SevenNet-0 (machine-learned potential) predicts that Li4 Sc1 Sn1 (F4̄3m, #216) has a lowest optical phonon at the zone centre (negative if imaginary) of 114.9 cm⁻¹.
PET-OMat-S (machine-learned potential) gives Hf1 Ni4 Ru1 (F4̄3m, #216) a lowest optical phonon at the zone centre (negative if imaginary) of 96.58 cm⁻¹.
PET-OMAD-S+D3(BJ) (machine-learned potential) gives InAlSe3 (Cmc21) a lowest optical phonon at the zone centre (negative if imaginary) of 35.05 cm⁻¹.
PBEsol gives Ag1 F3 K2 (P3̄m1, #164) a lowest optical phonon at the zone centre (negative if imaginary) of 73.04 cm⁻¹, a mean electronic relative permittivity of 2.485 and a long-wavelength refractive index (mean over directions) of 1.576.
r2SCAN gives Co4 Sn1 U1 (F4̄3m, #216) a lowest optical phonon at the zone centre (negative if imaginary) of -65.41 cm⁻¹.
PBEsol predicts that Ag1 Au2 Sn4 (R3̄m, #166) has a lowest optical phonon at the zone centre (negative if imaginary) of 33.71 cm⁻¹.
PBEsol gives Ge1 In4 P2 Te1 (I4̄2m, #121) a lowest optical phonon at the zone centre (negative if imaginary) of 48.50 cm⁻¹.
PET-OMat-S (machine-learned potential) gives Cu2 Lu1 Mg1 (Fm3̄m, #225) a lowest optical phonon at the zone centre (negative if imaginary) of 83.59 cm⁻¹.
SevenNet-l3i5 (machine-learned potential) gives In4 Ni2 Pt1 (R3̄m, #166) a lowest optical phonon at the zone centre (negative if imaginary) of 61.83 cm⁻¹.
SevenNet-l3i5 (machine-learned potential) gives scandium niobate (Cmmm, #65) a lowest optical phonon at the zone centre (negative if imaginary) of -140.5 cm⁻¹.
PBEsol gives As1 Lu1 O6 Sr2 (C2/m, #12) a lowest optical phonon at the zone centre (negative if imaginary) of 45.83 cm⁻¹, a mean electronic relative permittivity of 4.263 and a long-wavelength refractive index (mean over directions) of 2.065.
PBEsol gives HfTi5Ga2O2 (Amm2) a lowest optical phonon at the zone centre (negative if imaginary) of 117.3 cm⁻¹.
SevenNet-0 (machine-learned potential) predicts that Sr4Al5Sn (Amm2) has a lowest optical phonon at the zone centre (negative if imaginary) of 28.30 cm⁻¹.
MACE-MPA-0 (machine-learned potential) predicts that Ir8 Zr1 (I4/mmm, #139) has a lowest optical phonon at the zone centre (negative if imaginary) of 93.24 cm⁻¹.
PET-OMat-S (machine-learned potential) gives Al4 Co2 Cu1 (C2/m, #12) a lowest optical phonon at the zone centre (negative if imaginary) of 121.1 cm⁻¹.
EAM (force field) gives Co3 Ni2 Pd1 Pt2 (Pmmm, #47) a lowest optical phonon at the zone centre (negative if imaginary) of 90.25 cm⁻¹.
PET-OMat-S (machine-learned potential) gives In5 Pt2 Zr1 (I4/mmm, #139) a lowest optical phonon at the zone centre (negative if imaginary) of 49.40 cm⁻¹.
MACE-MPA-0 (machine-learned potential) gives Bi2 O6 Sr1 Ti1 (R3, #146) a lowest optical phonon at the zone centre (negative if imaginary) of 82.54 cm⁻¹.
PET-MAD-S 1.6 (machine-learned potential) predicts that SbAs3S4Te2 (Cm) has a lowest optical phonon at the zone centre (negative if imaginary) of 23.82 cm⁻¹.
rVV10 predicts that SbS2H (R3m) has a lowest optical phonon at the zone centre (negative if imaginary) of -173.8 cm⁻¹.
PET-OMat-S (machine-learned potential) predicts that Ag1 Br1 Cu1 I1 (P3m1, #156) has a lowest optical phonon at the zone centre (negative if imaginary) of 28.11 cm⁻¹.
MACE-MPA-0 (machine-learned potential) gives MnCoPd2Ge8 (I4mm) (remark: not the ground state) a lowest optical phonon at the zone centre (negative if imaginary) of -71.39 cm⁻¹.
SevenNet-l3i5 (machine-learned potential) predicts that BaGa2In2O7 (R32) has a lowest optical phonon at the zone centre (negative if imaginary) of -78.26 cm⁻¹.
r2SCAN gives Co3 Mn4 Pd1 (P4/mmm, #123) a lowest optical phonon at the zone centre (negative if imaginary) of 99.32 cm⁻¹.
PET-OMat-S (machine-learned potential) predicts that InGa3As2Sb2 (Pmm2) has a lowest optical phonon at the zone centre (negative if imaginary) of 50.40 cm⁻¹.
r2SCAN gives yttrium iron garnet (YIG) a lowest optical phonon at the zone centre (negative if imaginary) of 95.92 cm⁻¹.
PET-MAD-S 1.6 (machine-learned potential) predicts that BiPSe3 (P21/m) (remark: doubtful: it relaxed to a cell whose proportions differ from the given one's by over 8%) has a lowest optical phonon at the zone centre (negative if imaginary) of -140.4 cm⁻¹.
SevenNet-l3i5 (machine-learned potential) predicts that S1 Sb1 Sc2 (R3̄m, #166) has a lowest optical phonon at the zone centre (negative if imaginary) of 102.9 cm⁻¹.
rVV10 gives CH₃N₃O₂Se (P1̄, #2) (at a pressure of 4 GPa) a lowest optical phonon at the zone centre (negative if imaginary) of 54.73 cm⁻¹.
PBEsol gives Co2FeAl4 (I4mm) a lowest optical phonon at the zone centre (negative if imaginary) of 89.71 cm⁻¹.
PBEsol predicts that Cu1 Li2 Sr1 (Cmcm, #63) has a lowest optical phonon at the zone centre (negative if imaginary) of 53.26 cm⁻¹.
PET-OMat-S (machine-learned potential) gives Co3 Mn1 Ni3 V1 (Amm2, #38) a lowest optical phonon at the zone centre (negative if imaginary) of 150.6 cm⁻¹.